Computed values

| formula | symmetry | case | theory | result |
|---|---|---|---|---|
| BaNb2O6(0 0 1) slab | C222_1 | top layer 3 O, then 2 Nb, from the bulk band edges | HSE06 | electron affinity 3.31 eV |
| Na2MgPb(0001) slab | P6_3/mmc | top layer Na, then MgPb | r2SCAN | work function 2.25 eV |
| Mg3Ta6O11(10-10) slab | P-3m1 | top layer half a layer of O, then MgO | r2SCAN | outer atoms move out from slab middle (O) -0.10 Å |
| alpha-quartz SiO2 | P3221 | B on Si's site next to Sn on Si's site | r2SCAN | binding energy (positive if they attract) (B_Si(0) + Sn_Si(0) → B_Si–Sn_Si(0)) 0.40 eV |